Simulation summary

Crystal	Case	Functional	Remark	Result
chlorinated m-HfO2(-111), Cl areal density 9.2 × 10¹⁴ cm⁻²	reaction Hf(NMe2)* + Cl* + HNMe2(g) → Hf(NMe2)2* + HCl(g) at a top Hf atom (originally bonded to 4 O and 3 Cl), 1.31 nm² cell	RPBE//r2SCAN+rVV10	not checked against measurements; includes the strain of a crowded layer; may include a rearrangement of the surface	ligand-uptake reaction energy 1.30 eV
reaction Ru(C2H5)Cp(CO)* → Ru(C2H5)(CO)* + (Cp)* on Ru(10-11)	-	RPBE//rev-vdW-DF2	a bond is so stretched that an adsorbate may be little more than its pieces; the barrier may be far too high, as the path may not begin at the reactant's lowest pose; the path may not begin at the reactant's pose	Ea from the adsorbed reactant 1.10 eV